formula	system	functional	remark	energy of reaction per attached molecule starting from the unfunctionalised substrate and the gas (negative if downhill) [eV]
clean β-Mo2N(001)	ordered monolayer of the thiol C6H6S (R-SH → RS* + ½ H2, R = phenyl), packing density 3.69 molecules/nm², 2 per supercell	BEEF-vdW on rev-vdW-DF2 geometries	not checked against measurements; r2SCAN+rVV10's magnetism here may be an artefact; the uncoated surface has a lower, rebuilt form; a ring has leant over, and binds through its carbons	-1.77
clean RuO2(110)	ordered monolayer of the thiol C8H18S (R-SH → RS* + H*, R = octyl, H* on a surface anion), packing density 5.1 molecules/nm², 2 per supercell	BEEF-vdW on rev-vdW-DF2 geometries	not checked against measurements; r2SCAN+rVV10's magnetism here may be an artefact; a packing that reacted further is lower, so the layer may not last; without spin, though the layer may be magnetic	-1.89
(111) face of bare rhodium	ordered monolayer of the amine C6H7N (R-NH2 → RNH2*, R = phenyl), packing density 4.6 molecules/nm², 2 per supercell	r2SCAN+rVV10 on rev-vdW-DF2 geometries	not checked against measurements; not every molecule is bonded to the surface	-1.26
clean AlN(10-10)	ordered monolayer of the thiol C2H6S (R-SH → RS* + H*, R = ethyl, H* on a surface anion), packing density 3.24 molecules/nm², 1 per supercell	optB88-vdW on rev-vdW-DF2 geometries	not checked against measurements	-3.23